With PBE0-1/3, we obtain for LaSiO in R-3m a computed lowest direct bandgap of 2.283 eV and a median optical transition energy of 5.301 eV.
With r2SCAN0, we obtain for CaH2 in Fm-3m (-1% biaxial strain in the (001) plane) a computed bandgap of 1.93 eV.